First-principles data

AuTlI4 (space group P21/c, monoclinic), ultrathin sheet, 1 layer thick by HSE06@PBE -> electron affinity 5.08 eV
Pb4SnS4Se (space group R3m, rhombohedral), Sb substitutional on Pb (Sb_Pb) (site 3 of 4), doped with 25% antimony by GGA-PBE -> lattice constant a 4.210 Å, lattice constant c 52.36 Å, mean distance from the doped site to its 6 nearest neighbours 2.889 Å, change in volume per atom -1.679 %
simple cubic germanium (111), d_slab = 7.7 Å by SevenNet-0 (machine-learned potential) -> surface energy 0.42 J/m²; vs measured: Ge (Fd-3m): surface energy = 1.1 J/m² ((111) face)
monoclinic copper germanium sulphide (010), d_slab = 16.7 Å by HSEsol -> ionization energy 5.84 eV
Zr2As3P (space group Pm, monoclinic), Hf substitutional on Zr (Hf_Zr) (site 4 of 4), doped with 25% hafnium by GGA-PBE -> lattice constant a 6.766 Å, lattice constant b 3.668 Å, lattice constant c 9.017 Å, mean distance from the doped site to its 9 nearest neighbours 2.824 Å, change in volume per atom -0.381 %
β-tin elemental silicon (001), d_slab = 6.6 Å by BLYP -> work function 3.95 eV; vs measured: Si (Fd-3m): work function = 4.8 eV (single crystal, (001) face, clean 2x1 reconstructed surface, doping below 1e18 cm-3, photoemission yield spectroscopy)
Zn5S3Se2 (space group Cm, monoclinic) by GGA-PBE -> lattice constant a 6.808 Å, lattice constant b 3.931 Å, lattice constant c 16.25 Å
HfZr2TiN4 (space group R3m, rhombohedral), neutral Ti vacancy (V_Ti), 32-atom simulation cell by GGA-PBEsol -> density of states within about 0.4 eV of the Fermi level 0.292 states/eV per atom